Computed values

Within PBEsol on HSE06 geometries, the Ti<sub>Hf</sub>-F<sub>O</sub> complex in ferroelectric orthorhombic hafnium dioxide (charge -1, spin 1, on the O site with 3 Hf at a mean 2.10 Å, about C1 symmetry, nucleus: Hf with 7 O at 2.06 to 2.29 Å, 3.48 Å from the atom with the most spin) (remark: hardly checked against measurements for such a metal; the electron may be partly the host's own; the isotropic part lacks core polarization) is found to have an isotropic ¹⁷⁷Hf hyperfine coupling a of 2.90 MHz and an axial ¹⁷⁷Hf hyperfine coupling b (A∥ = a + 2b) of 0.14 MHz.